| crystal | space group | case | theory | remark | result |
|---|---|---|---|---|---|
| Hg substituting for Al at the Σ9 (221)[1-10] symmetric tilt grain boundary in fcc Al | - | one Hg atom per 0.48 nm² of boundary, pulled along its normal at 0 K with the lateral lattice held, 80-site bicrystal 5.6 Å across at its narrowest with boundaries 14 Å apart, strain counted from the clean bicrystal's length, tension positive | RPBE | - | normal stress σ at a strain of 0% -0.7 GPa; normal stress σ at a strain of 3% 2.0 GPa; normal stress σ at a strain of 6% 3.8 GPa; normal stress σ at a strain of 9% 5.1 GPa; normal stress σ at a strain of 12% 5.9 GPa; normal stress σ at a strain of 13.5% 6.1 GPa |
| aqueous Si–N bond cleavage in SiF3-NHSi(OH)3 (Si3N4 cluster model) by H2O with the assistance of H3PO4 | - | 3 further explicit waters, etchant at 1 mol/L, associative path | ωB97M-V/C-PCM//B3LYP-D4 | this method missed its lab check; in ωB97M-V/SMD it lies below a neighboring minimum, so is no barrier from that side | ΔG_TS4 relative to the sum of the isolated reactants (H transfer, T = 25 °C) -24.2 kJ mol⁻¹; free energy at 25 °C of the 5th transition state, with 2 H transfers, taking the separated reactants as zero 31.6 kJ mol⁻¹ |
| hexagonal IrAl3 | No. 194 | Na3As-type structure, in shear on (11-20) along [1-100], other stresses relaxed | r2SCAN | - | modulus of rigidity at low strain 38 GPa |
| gaseous CdBr2 | - | name: cadmium dibromide | G0W0@ωB97X-D3(BJ)//ωB97X-D3(BJ) | not checked against measurements | EB of occupied level 8 (numbered from the HOMO, degenerate levels grouped) 24.2 eV |
| (100) face of Si0.5Ge0.5 with a dimer reconstruction of 2×1 periodicity and one chemisorbed chlorine per dimer atom | - | one impact of a neutral 35 eV Ar atom, incident along the normal, aimed at a point 0.1 Å from the middle of the widest gap between the top atoms, on a line that passes 1.85 Å from Ge 1.2 Å below the top and 0.23 Å from Ge 2.5 Å below the top, slab at 0 K | r²SCAN molecular dynamics | not checked against measurements; the slab is thin for this impact; one trajectory, not a mean | kinetic energy retained by the reflected argon 2.86 eV; retained energy fraction of reflected Ar 8.2 %; exit angle of the scattered Ar from the surface normal 8 °; Ar scattering angle on reflection (0 = undeflected) 172 ° |
| InGaZnO4 (amorphous, quench rate = 3 K/ps) | - | O atom (bonded to 1 In and 2 Ga at 1.84 to 2.16 Å), defect-free, quenched sample 6 | LAK on r²SCAN geometries | such values missed their lab check; a learned potential made the glass | C_Q(¹⁷O) 5.56 MHz |
| additional Br atom in a-Ti37Al27C36 | - | in one cell, at the highest saddle of the easiest endless path, with nearby atoms Al 2.44, Al 2.53, Ti 2.55, Ti 2.56, Ti 2.86, Ti 3.25 Å away | r2SCAN | a learned potential made the glass; no mode is imaginary here, as the unstable one also moves the host | wavenumber of the lowest of three localised bromine modes in a rigid host 144 cm^-1; median of the three bromine vibration frequencies in the frozen-host approximation 156 cm^-1; vibration frequency of the stiffest of the three bromine modes in a static host 209 cm^-1 |
| low quartz (silica) | - | B–S complex (B_Si–S_O), in its lowest form at each charge | HSE06 | not checked against measurements | variation in defect formation energy with Fermi level at the top of the valence band, charge state -1, isotropic volume change of -1.5% 17 meV; variation in defect formation energy with Fermi level at the top of the valence band, charge state -1, isotropic volume change of +1.5% -17 meV; strain-induced shift in formation energy under -2% in-plane biaxial strain on (001), q = -1, EF = E_VBM 67 meV; strain-induced shift in formation energy under +2% in-plane biaxial strain on (001), q = -1, EF = E_VBM -72 meV; change in defect formation energy at -1% strain under uniaxial stress along [100] for charge state -1, most favorable orientation, Fermi level at the VBM -8 meV; change in defect formation energy at +1% strain under uniaxial stress along [100] for charge state -1, most favorable orientation, Fermi level at the VBM -47 meV |
| amorphous In-Ga oxide (In:Ga = 1:5) | - | O atom (bonded to 3 Ga; 3.23 Å from the defect) at interstitial H (charge -1; as a hydroxyl; nearest metals Ga at 2.6 Å, Ga at 2.6 Å, Ga at 2.7 Å, Ga at 2.8 Å and Ga at 3.0 Å) | r2SCAN | not checked against measurements; a learned potential made the glass; metals trap two of the electrons, and in HSE06 such forms are almost never as stable as charge +1; includes a lasting rearrangement of the glass; without the cell's charged background, about 0.2 eV higher per unit of positive charge; with the core hole its sign may differ | ΔEB(O 1s, initial state) with respect to the pristine-film O average 0.10 eV; initial-state chemical shift of the O 1s XPS binding energy from the same atom's defect-free value 0.13 eV |
| the aqueous cleavage of the Si-N bond of Si(NHSiH3)2(NH2)-NHSiH3 (a cluster model of silicon nitride) by HF with H3PO4 | - | 3 further explicit waters, etchant at 1 mol/L, its parts already together, associative path | B3LYP-D4/C-PCM | this method missed its lab check; ωB97M-V's Si-N barriers are far below those from measured etch rates | rise in G at 25 °C evaluated between the same two points as the ωB97M-V barrier 34.6 kJ mol⁻¹ |
| a-InZnO (In:Zn = 1:2) | - | O atom (neighbours Zn at 1.91 Å (which has 4 O), In at 2.09 Å (6 O), In at 2.10 Å (6 O)), defect-free, quenched sample 5, 1 eV broadening, energy scale calibrated to ZnO's measured peak | r²SCAN with a full core hole | not checked against measurements; a learned potential made the glass | O K-edge XAS peak cross-section (1st of 2 peaks) 0.89 Mb; X-ray absorption cross-section σ at the 2nd of 2 O K-edge peaks 0.87 Mb |
| the reaction Co(iPr-dad)2* → Co(iPr-dad)* + iPr-dad* on Co/Si-terminated CoSi(100) precovered with 15.4 Si per nm² | - | 1.56 nm² cell, iPr-dad: 1,4-diisopropyl-1,4-diazabutadiene | harmonic transition-state theory on RPBE//rev-vdW-DF2 | the surface itself rearranges; an adsorbed state may be short-lived; the barrier may be far too high, as the path may not begin at the reactant's lowest pose; the layer is metastable; only an estimate, as no saddle converged | decadic logarithm of the forward rate coefficient in s⁻¹ at 200 °C 0.6; decadic logarithm of the forward rate coefficient in s⁻¹ at 300 °C 2.5; decadic logarithm of the forward rate coefficient in s⁻¹ at 400 °C 3.8 |
| bare (111) face of Cu | - | one impact of a neutral 50 eV Ar atom, incident at 55° from the normal, on a line that passes 1.26 Å from Cu at the top and 0.38 Å from Cu at the top, slab at 0 K | r²SCAN molecular dynamics | one trajectory, not a mean | final Ek(remaining atoms) at t = 196 fs 5.10 eV; ΔE_pot at end of run (196 fs) 3.50 eV; final energy loss to the surrounding solid through damping after 196 fs 7.40 eV |
| zinc-blende GaP | F-43m | Si on Ga's site next to interstitial H, charge 0, C3v symmetry, local vibrational mode: the highest of 4, mainly a stretch of Si-H | RPBE at r²SCAN's lattice | - | harmonic frequency calculated in the 64-atom host supercell with one k-point 1779 cm^-1 |
| wurtzite-type AlN(0001) layer contacted on both sides by grounded NiAl(110) electrodes | - | 8 cation planes thick, CsCl-type NiAl strained to fit the film, abrupt single-domain model, polarized from bottom to top, with one N moved from the film's outermost layer into the electrode at the bottom interface, one per 42 Å², neutral cell | PBEsol with a finer k-mesh on r²SCAN+rVV10 geometries | not checked against measurements; the electrode is strained by up to 6.0%; an electrode reconstructed | energy cost of moving the N atom from the film into the electrode 3.47 eV |
| aluminum nitride | No. 186 | ordered alloy formed by replacing 1 out of every 4 Al atoms with B, wurtzite structure, neutral Al3BN4 cell of symmetry Cm, B fills whole (0001) planes, in tension along [0001], other stresses relaxed | r2SCAN | the cell distorts with no load, and only one orientation of that was followed; B has broken a bond, so the cell is no longer wurtzite | true stress at 15% tensile strain 53.4 GPa; true stress at 17.5% tensile strain 54.4 GPa; true stress at 18.8% tensile strain 53.8 GPa; true stress at 20% tensile strain 51.7 GPa |
| hydrogen transfer to the surface (Si3H8* → SiH3SiHSiH3* + H*) on Si-terminated C54-TiSi2(111) with an initial I adatom density of 5.9 nm⁻² | - | 1.36 nm² cell | rev-vdW-DF2 | this method missed its lab check on clean surfaces' barriers; it may split as it lands; the layer has a lower arrangement that the search missed | activation energy from the adsorbed reactant 1.16 eV |
| hydroxylated monoclinic-phase HfO2(001) at 7.6 bridging OH per nm² | - | reaction O-H* + BCl3 → O-BCl2* + HCl (first ligand exchange), 1.06 nm² cell | r²SCAN+rVV10 | not checked against measurements | adsorption energy prior to reaction (negative values indicate binding) -2.04 eV; overall reaction energy ΔE (isolated reactants → isolated products) -1.62 eV; energy of the adsorbed products relative to the separated reactants, prior to desorption -2.17 eV; desorption energy of the gaseous byproduct 0.55 eV |
| the transition state of the gas-phase abstraction Ru(cymene)(chd) + OH → Ru(cyclo[CH2CHCHCHCHCH])(cymene) + H2O | - | doublet path; chd: 1,3-cyclohexadiene, cymene: p-cymene | ωB97X-D3(BJ) | - | breaking C–H bond length 1.13 Å; C–H Mayer BO (bond being broken) 0.85; length of the forming O–H bond 1.75 Å; O–H Mayer bond order (forming bond) 0.12 |
| zinc blende gallium arsenide | No. 216 | As–C complex (As_Ga–C_As), charge 0, C3v symmetry, local vibrational mode: the highest of 2, 2-fold degenerate | r2SCAN | - | harmonic isotope shift ν(¹³C) − ν(¹²C) for substitution of the defect C atom -19.2 cm^-1 |
| vacancy-compensated La-doped HfO2 in the antipolar Pbca structure, 6.25% La on cation sites, 1.56% V_O on O sites | - | clamped to the polar phase's (001) plane at -3% biaxial strain, in its own lowest orientation, one quasi-random Hf30La2O63 cell | r²SCAN+rVV10 | - | Bader charge of La (average) 2.13 e; Bader charge of Hf (average) 2.72 e; Bader charge of O (average) -1.36 e |
| ferroelectric o-phase (Pca21) Hf0.5Zr0.5O2 (001) layer between two grounded W (110) contacts | - | 8 cation planes thick, ordered alloy, bcc W strained to fit the film, abrupt single-domain model, polarization counted from cubic fluorite, with 1/2 H added for each outermost cation at its top interface, at the top electrode | PBEsol with a finer k-mesh on r²SCAN+rVV10 geometries | the same calculation in r2SCAN+rVV10 missed its lab check; includes any change in the interface's bonding | electron barrier change ΔΦn upon polarization switching (away from the electrode minus toward it) -0.09 eV |
| cubic ordered Ga0.25Al0.75P | No. 215 | C interstitial (C_i), an ordered alloy | r²SCAN with HSE06 band edges | a lower state may be missing | E(0/+1) - E_VBM 0.83 eV; E_CBM - E(0/+1) 1.48 eV |
| 3-atom Re nucleus on an Ir(111) substrate | - | unreacted with the surface | r²SCAN+rVV10 | this method missed its lab check | E(heaped or upright) − E(flat-lying) 2.30 eV |
| NH2/H-terminated Si(100)-(2×1) (one of each per dimer, all NH2 on the same side of the dimer row) | - | band of the antisymmetric C-H stretch of CH3 bonded to C (6 modes per cell) at the reacting site after the step N-H* + Hf(NEtMe)4 → N-Hf(NEtMe)3* + HNEtMe, 1.2 nm² cell | PBEsol | the product may have lower forms | mean bond distance of the stretching bonds 1.104 Å |
| gas-phase oxidative addition Rh(acac)(cod) + N2H4 → Rh(acac)(NH2)2(cod) | - | acac: acetylacetonate, cod: 1,5-cyclooctadiene | PW6B95-D3(BJ)//ωB97X-D3(BJ) | the same calculation in ωB97M-V missed its lab check on transition metals' reaction enthalpies | ΔrH(298 K) 27.2 kJ mol⁻¹ |
| cubic SrTiO3 (Pm-3m) doped with Sn on 6.25% of the Ti sites (1.0×10²¹ cm⁻³) | - | periodic array of neutral dopants, at the undoped r2SCAN lattice, no spin-orbit coupling | r2SCAN | not checked against measurements; forms that distort the whole host were lower | doping-induced energy shift of the bottom level of the split CB edge manifold 0.056 eV; spectral weight of the lowest level of the split conduction band edge 74 %; energy shift on doping of the second-lowest component of the split conduction band minimum 0.350 eV; spectral weight of the second-lowest CBM-derived level 18 % |
| SiO2 on Si0.5Ge0.5(001) pseudomorphic to Si | - | Si dangling bond (backed by two Si and one Ge, a centre of the Pb family) near the interface, 0.9 Å into the Si0.5Ge0.5 from interface 1, total charge 0, reaction: Si-H → bare Si + H in a nearby bond | RPBE + transition-state theory with a kT/h prefactor | one path at one site in one model; more than one step, with one saddle converged; the products have a lower arrangement; the same calculation in HSE06 missed its lab check | zero-point-corrected log10 of the reverse reaction rate in s⁻¹ at 125 °C 7.1; zero-point-corrected log10 of the reverse reaction rate in s⁻¹ at 400 °C 9.7 |
| elementary step cyclo[CH2CH2CHCHCH2CHCHCH]* → cyclo[CCHCH2CH2CHCHCH2CH]* + H* on the Pt(111) surface | - | - | harmonic transition-state theory on optB88-vdW//rev-vdW-DF2 | the same calculation in rev-vdW-DF2 missed its lab check on barriers | decadic logarithm of the forward rate coefficient in s⁻¹ at 200 °C 6.3; decadic logarithm of the forward rate coefficient in s⁻¹ at 300 °C 7.5; decadic logarithm of the forward rate coefficient in s⁻¹ at 400 °C 8.4; log10 of the reverse rate coefficient in s⁻¹ per surface site at 300 °C, for unit coverages of the reacting species 7.5 |
| H-decorated V_N near the interface between Si3N4 and the polar GaN surfaces | - | 6.0 Å into the GaN from interface 2, the N face, (000-1), of GaN against Si3N4 | HSE06 | one site in one model; not checked against measurements | binding energy of H relative to a free H atom (positive if bound), charge state +1 before and after binding 1.16 eV; binding energy of H relative to a free H atom (positive if bound), charge state 0 before and after binding 2.28 eV; binding energy of H relative to a free H atom (positive if bound), charge state -1 before and after binding 1.77 eV; H binding energy relative to the gas-phase atom (positive when bound, electron chemical potential at the GaN CBM) 2.26 eV |
| cubic carbon | No. 227 | S-vacancy complex (S_C–V_C), charge -1, spin 1/2, about D3d symmetry, nucleus: C with 4 C at 1.52 to 1.55 Å, 2.67 Å from the atom with the most spin, mean of 12 alike | r²SCAN on HSE06 geometries | in a test radical the isotropic part was over 25% off the all-electron value | ¹³C Fermi contact term a -4.40 MHz; dipolar ¹³C hyperfine coupling constant T (A∥ = a_iso + 2T) 0.37 MHz |
| aqueous Ti-O scission with H3PO4 as the etching species (TiF3-OTi(OH)3 cluster for TiO2) | - | 3 further explicit waters, etchant at 1 mol/L, a path on which the metal first binds the new group | ωB97M-V/C-PCM//B3LYP-D4 | this method missed its lab check; the change with temperature is unreliable; the metal has fewer neighbors than in many solids, so may react far more easily than its film; the metal may hold too few waters; ωB97M-V's barriers on metals are below measured ones; forms with a further bridge, which can be much lower, were left out | log10 of the reaction rate per bond in 1/s from the Eyring equation at 80 °C with 1 M etchant 5.0; log10 of the reaction rate per bond in 1/s from the Eyring equation at 160 °C with 1 M etchant 6.3 |